Computed values

Within HSE06, hexagonal Fe6BSi2 (P-62m, no. 189) (-1.5% biaxial strain in the (0001) plane) is found to have a N(E) within ~0.2 eV of E_F of 0.291 states/eV per atom, a spin polarisation near the Fermi level of -28.90 %, a largest local magnetic moment (spin contribution) of 2.732 Bohr magnetons, a strain energy E_s of 4.931 meV/atom and an avg. in-plane stress (+ = tension) of -4.889 GPa.

orthorhombic W2Ta3Si3 (Imm2, no. 44) was studied in PBEsol, where its N(E) within ~0.2 eV of E_F equals 0.414 states/eV per atom.

rhombohedral Pd4Ni3Co (R3m, no. 160) was studied in PBEsol, where its N(E) within ~0.2 eV of E_F equals 1.437 states/eV per atom, its spin polarisation near the Fermi level equals -70.67 % and its largest local magnetic moment (spin contribution) equals 1.941 Bohr magnetons.

Within r2SCAN, hexagonal Fe3Cr (P6_3/mmc, no. 194) (remark: doubtful: it relaxed to a cell whose proportions differ from the given one's by over 8%) is found to have a N(E) within ~0.2 eV of E_F of 0.878 states/eV per atom, a spin polarisation near the Fermi level of -78.42 % and a largest local magnetic moment (spin contribution) of 3.326 Bohr magnetons.